G0W0 with spin-orbit coupling run on galena (PbS) [No. 225] finished: computed band gap = 0.49 eV [experiment: band gap 0.4 eV (bulk)]
Boltzmann equation in r2SCAN run on orthorhombic lithium magnesium palladium oxide Li2MgPdO3 [No. 59] finished: off-diagonal share of the lattice thermal conductivity at 300 K from r2SCAN Boltzmann transport = 5 %, Tr(κL)/3 at 300 K from DFT (r2SCAN) and the Boltzmann transport equation = 12.53 W/m·K, mode-averaged phonon linewidth normalized by frequency at 300 K with the r2SCAN meta-GGA = 1.9 %
r2SCAN+rVV10 run on monoclinic CH3NH3SnI3 [No. 6] finished: formation enthalpy = -0.39 eV per atom
HSE06+D3 run on HfSeS [R3m] finished: magnetization M = 0.00 μB/atom